wurtzite gallium nitride, Al-for-Ga substitution paired with a Fe-for-Ga substitution, charge 0, spin 5/2, about C1 symmetry, nucleus: Ga with 4 N at 1.94 to 1.95 Å, 3.2 Å from the atom with the most spin, mean of 2 alike / HSE (remark: the isotropic part lacks core polarization) / isotropic ⁶⁹Ga hyperfine coupling a: 6.42 MHz / axial ⁶⁹Ga hyperfine coupling b (A∥ = a + 2b): 0.94 MHz
beta-Ga2O3 (C2/m), Sr on Ga's site, charge +2, spin 3/2, on the Ga site with 6 O at a mean 2.00 Å, about Cs symmetry, nucleus: Ga with 4 O at 1.81 to 1.88 Å, 1.88 Å from the atom with the most spin, mean of 2 alike / DD-PBE0 on HSE06 geometries (remark: a lower, rearranged state exists; a state with opposed spins is lower; the ground state is unsure; the isotropic part lacks core polarization) / isotropic ⁶⁹Ga hyperfine coupling a: -20.0 MHz / axial ⁶⁹Ga hyperfine coupling b (A∥ = a + 2b): 0.49 MHz
ordered Hf0.5Zr0.5O2 (Pc, No. 7), Ga-for-Hf substitution paired with a vacancy on the O sublattice, polar orthorhombic phase, Hf and Zr in alternate (001) planes, charge +2, spin 1/2, on the O site with 2 Hf and 1 Zr at a mean 2.11 Å, about C1 symmetry, nucleus: Ga with 5 O at 1.88 to 2.12 Å, part of the defect, 2.01 Å from the atom with the most spin / HSE (remark: the isotropic part lacks core polarization) / isotropic ⁶⁹Ga hyperfine coupling a: -65.5 MHz / axial ⁶⁹Ga hyperfine coupling b (A∥ = a + 2b): -1.01 MHz
ZB gallium arsenide, Si-for-As substitution paired with a vacancy on the As sublattice, charge +1, spin 1/2, about Cs symmetry, nucleus: Ga with 3 As at 2.45 to 2.46 Å, with the most spin / PBEsol on HSE06 geometries (remark: this charge is never the stable one; the isotropic part lacks core polarization) / isotropic ⁶⁹Ga hyperfine coupling a: 552 MHz / axial ⁶⁹Ga hyperfine coupling b (A∥ = a + 2b): 57.1 MHz
zinc-blende GaP (F-43m), Te on P's site next to a vacancy of Ga, charge -1, spin 1/2, about Cs symmetry, nucleus: Ga with 4 P at 2.35 to 2.38 Å, 2.35 Å from the atom with the most spin / PBEsol on HSE06 geometries (remark: the isotropic part lacks core polarization) / isotropic ⁶⁹Ga hyperfine coupling a: -30.4 MHz / axial ⁶⁹Ga hyperfine coupling b (A∥ = a + 2b): -0.85 MHz
corundum (alumina), Ga-for-Al substitution paired with a Ga-for-Al substitution, charge +1, spin 1/2, about C1 symmetry, nucleus: Ga with 6 O at 1.87 to 2.15 Å, part of the defect, 2.15 Å from the atom with the most spin / PBEsol on HSE06 geometries (remark: the isotropic part lacks core polarization) / isotropic ⁶⁹Ga hyperfine coupling a: -18.8 MHz / axial ⁶⁹Ga hyperfine coupling b (A∥ = a + 2b): 0.40 MHz